Simulation summary

AlHf$_{5}$Pb$_{2}$, (101)-oriented slab, about 7 Å thick, with Sn for the outermost Pb; GGA-PBEsol; work function Φ: 3.76 eV
YSc2Ni3 (P4/mmm), (110) surface, 6.8 Å film; optPBE-vdW; work function Φ: 3.57 eV
orthorhombic Ge$_{2}$Sc (001) surface (Cmcm), 5.7 Å film; HSE; work function Φ: 3.87 eV
CSnV$_{2}$ MAX phase (11-20) surface, 6.2 Å film; r²SCAN; work function Φ: 4.07 eV
Y5Te (P4/mmm), (110) surface, 10.7 Å film; HSE; work function Φ: 2.81 eV
B$_{2}$Ru, (100)-oriented slab, about 10 Å thick; TASK; work function Φ: 4.65 eV
tetragonal Hf$_{3}$Zn$_{2}$ (110) surface (P4/mmm), 9.1 Å film; r²SCAN; work function Φ: 4.28 eV
tetragonal GaTi (001) surface (I4$_{1}$/amd), 9.6 Å film; SCAN+rVV10; work function Φ: 3.68 eV
cubic InPd$_{3}$ (311) surface (Pm-3m), 6.0 Å film; HISS; work function Φ: 4.61 eV
trigonal Ca$_{2}$IrZn$_{6}$ (0001) surface (P-3m1), 11.9 Å film; optPBE-vdW; work function Φ: 4.18 eV
cubic IrNbTiV (110) surface (F-43m), 6.5 Å film; HSE; work function Φ: 4.50 eV
CoPtSe4, sheet; GGA-PBEsol; work function Φ: 5.43 eV